Calculated properties

Ta2WNbMo2C3N3 (space group Cm)
functional: r²SCAN+rVV10
remark: doubtful: it includes the strain energy of another functional's geometry
energy of mixing from Ta2WNb3C3N3 and Ta2WMo3C3N3 in the P31m structure: -17.05 meV/atom